Simulation summary

compound & space group & case & theory & calculated band gap [eV] \\
\hline
As₄Te₃ & No. 166 & -0.8% biaxial strain parallel to (0001) & HSE06 & 0.00 \\
Ba2AgIn7 & P-4m2 & - & WC+SOC & 0.00 \\
C₁₆H₁₂N₈Te₂ & No. 2 & - & LDA & 1.84 \\
K₂TaBr₆ & No. 225 & +2.4% uniaxial deformation along [110] & PBEsol & 0.00 \\